Computed values

Ba3LaIr2O9 in C2/c by r²SCAN -> number of 5d electrons per iridium atom in filled states 6.5, centre of gravity of the occupied Ir 5d states with respect to the Fermi energy -4.18 eV, number of 2p electrons per oxygen atom in filled states 4.9, centre of gravity of the occupied O 2p states with respect to the Fermi energy -3.44 eV
Ni3Mn2WP6O24 in P1 by r2SCAN+U -> number of 3p electrons per phosphorus atom in filled states 1.0, centroid of the occupied P 3p PDOS (E_VBM = 0) -5.45 eV, number of 2p electrons per oxygen atom in filled states 5.0, centroid of the occupied O 2p PDOS (E_VBM = 0) -3.47 eV
C12H8FeN4S2 in C2/c by r2SCAN+rVV10 -> number of 1s electrons per hydrogen atom in filled states 0.6, centroid of the occupied H 1s PDOS (E_VBM = 0) -7.04 eV, number of 3p electrons per sulfur atom in filled states 4.2, centroid of the occupied S 3p PDOS (E_VBM = 0) -3.60 eV
Pd4InSn intermetallic in C2/m by r²SCAN -> number of 4d electrons per palladium atom in filled states 9.4, centre of gravity of the occupied Pd 4d states with respect to the Fermi energy -2.89 eV, number of 5s electrons per indium atom in filled states 1.0, centre of gravity of the occupied In 5s states with respect to the Fermi energy -6.64 eV, number of 5p electrons per indium atom in filled states 2.0, centre of gravity of the occupied In 5p states with respect to the Fermi energy -3.80 eV
barium cerium zinc nitride (BaCe2ZnN4) in Cmcm by r²SCAN -> number of 3d electrons per zinc atom in filled states 9.9, centroid of the occupied Zn 3d PDOS (E_VBM = 0) -6.18 eV, number of 2p electrons per nitrogen atom in filled states 4.1, centroid of the occupied N 2p PDOS (E_VBM = 0) -1.47 eV
Ti4FeRu intermetallic in Amm2 by r²SCAN -> number of 3d electrons per titanium atom in filled states 2.9, centre of gravity of the occupied Ti 3d states with respect to the Fermi energy -1.75 eV, number of 3d electrons per iron atom in filled states 6.9, centre of gravity of the occupied Fe 3d states with respect to the Fermi energy -1.84 eV, number of 4d electrons per ruthenium atom in filled states 7.4, centre of gravity of the occupied Ru 4d states with respect to the Fermi energy -2.92 eV
AgLi2SbBr6 in R3 by r2SCAN+rVV10 -> number of 4d electrons per silver atom in filled states 9.9, centroid of the occupied Ag 4d PDOS (E_VBM = 0) -2.27 eV, number of 5s electrons per antimony atom in filled states 2.0, centroid of the occupied Sb 5s PDOS (E_VBM = 0) -7.85 eV, number of 5p electrons per antimony atom in filled states 2.1, number of 4p electrons per bromine atom in filled states 5.5
AgMn3B4O12 in R32 by r2SCAN+U -> number of 2p electrons per oxygen atom in filled states 4.9, centre of gravity of the occupied O 2p states with respect to the Fermi energy -4.56 eV